DFT results

PBE predicts that Mo2CoNiP2 (P-62m, #189) (at p = 3 GPa) has a lattice constant a of 5.787 Å, a lattice constant c of 7.527 Å, a density of 8.476 g/cm³, a mean distance to the nearest neighbour of 2.277 Å, a shortest distance from Ni to its first shell of neighbours of 2.206 Å and a longest distance from Ni to its first shell of neighbours of 2.810 Å. r2SCAN+rVV10 predicts that Mg4Ga2O7 (P63/mmc, #194) (at p = 4 GPa) has a hole mass (harmonic mean over directions) of 2.613 m_e. MACE-MPA-0 (machine-learned potential) predicts that Sc2InP3 (P-6m2, #187) has an elastic constant C11 of 160.2 GPa, an elastic constant C12 of 51.34 GPa, an elastic constant C13 of 54.82 GPa, an elastic constant C33 of 159.0 GPa and an elastic constant C44 of -35.16 GPa. SevenNet-l3i5 (machine-learned potential) predicts that hexagonal Gd2O3 (P-3m1, #164) (under biaxial strain of -0.5% in the (0001) plane) has an energy relative to the unstrained cell of 0.580 meV/atom and a mean in-plane stress, positive in tension of -1.301 GPa. PBEsol gives Cs2SnCdI6 (P4/m) (+1.5% biaxial strain in the (100) plane) (remark: doubtful: it includes the strain energy of another functional's geometry) an energy relative to the unstrained cell of 4.955 meV/atom. r2SCAN+D3(BJ) predicts that SiCl3 (C2/m, #12) has a volume of 28 Å³ per atom. r2SCAN+D3(BJ) predicts that SbGaSe2Te (C2/m) has a density of states within about 0.2 eV of the Fermi level of 0.275 states/eV per atom. PET-OMAD-S (machine-learned potential) predicts that Ga2AlN3 (P3m1) has a volume of 11 Å³ per atom. PBEsol predicts that La3CoBr3 (Pm-3m) has a density of states within about 0.2 eV of the Fermi level of 1.028 states/eV per atom. GLLB-SC gives ordered Sn0.75Si0.25O2 (P2/m, #10) a hole mass (harmonic mean over directions) of 1.795 m_e. PBEsol predicts that NiCo2B (Pnma) (+0.75% biaxial strain in the (001) plane) has a volume of 9 Å³ per atom. PBEsol gives LaYTa2O8 (C2, #5) (under biaxial strain of -1.6% in the (100) plane) an energy relative to the unstrained cell of 6.074 meV/atom and a mean in-plane stress, positive in tension of -4.576 GPa. PBEsol predicts that LaSb2 (Cmce) has a volume of 29 Å³ per atom. Stillinger-Weber (force field) predicts that ordered ZnTe0.75S0.25 (P-43m, #215) (under biaxial strain of -2.4% in the (001) plane) has an energy relative to the unstrained cell of 9.934 meV/atom and a mean in-plane stress, positive in tension of -2.692 GPa. PBE gives KLaZr2O6 (Pmm2, #25) a density of 5.217 g/cm³, a mean distance to the nearest neighbour of 2.193 Å, a lattice constant a of 4.138 Å, a lattice constant b of 8.372 Å, a lattice constant c of 4.194 Å and a mean distance from the Zr site to its 6 nearest neighbours of 2.103 Å. PBE predicts that Cu3HgC (Pm-3m, #221) has a lattice constant a of 4.009 Å, a density of 10.39 g/cm³, a mean distance to the nearest neighbour of 2.170 Å, a shortest distance from Cu to its first shell of neighbours of 2.004 Å and a longest distance from Cu to its first shell of neighbours of 2.004 Å.